| Crystal | Symmetry | System | Theory | Remark | Result |
|---|---|---|---|---|---|
| monoclinic Sc₃AsTe₃ | P2₁/m | - | PBEsol | - | DOS near E_F (about ±0.4 eV) 0.256 states/eV per atom |
| hexagonal ScHfPd₆ | P6₃/mmc | neutral antisite Sc on the Pd sublattice (ScPd) (site 2 of 2), simulation box of 32 atoms | r2SCAN | - | DOS near E_F (about ±0.4 eV) 0.300 states/eV per atom |
| Ti3Te | Pm-3n | - | LDA | - | DOS near E_F (about ±0.4 eV) 1.395 states/eV per atom |
| Ta2TiNb3W8Cr2 | Pm | - | HSE06 | - | computed bandgap 0.00 eV |
| triclinic Ba₄BO₇ | P1 | short dopant–dopant distance | optB86b-vdW | doubtful: it includes the strain energy of another functional's geometry | defect pairing energy (negative when pairing is favourable) 4.526 eV |
| orthorhombic Mo₁₂Ir₂PtAl | Pmm2 | neutral Ir vacancy (VIr) (site 1 of 2), simulation box of 32 atoms | PBEsol | - | DOS near E_F (about ±0.4 eV) 0.859 states/eV per atom |
| trigonal WMo₂AlN₄ | P3m1 | - | r2SCAN | - | lattice parameter a 2.971 angstrom; unit cell dimension c 11.94 angstrom |
| (010)-oriented monoclinic CsHgFCl₂ surface | P2₁/m | film thickness 4.5 Å | sX-LDA | doubtful: the cells may differ in a second way, such as a distortion that only some of them made, so their differences needn't come from the stated change | computed min. direct gap 4.736 eV |
| Ca3Ag8 | Im-3m | Pd substituting for Ag (6-fold site), 1 in 32 | r2SCAN | - | ΔE_sub -0.56 eV |
| InSe | - | (001)-oriented film, ≈9 Å thick, In → Al substitution at the outermost In sites | HSE06 | - | DOS near E_F (about ±0.2 eV) 0.423 states/eV per atom |
| (100)-oriented tetragonal Ti₂Ta₅ surface | I4/mmm | film thickness 8.2 Å | HSE06 | - | work function Φ 3.57 eV |
| cubic TiNi₄Cu | F4̄3m | Ag atom occupying a Cu lattice site (AgCu), on 1 of 4 sublattice sites | LDA | - | DOS near E_F (about ±0.4 eV) 0.766 states/eV per atom |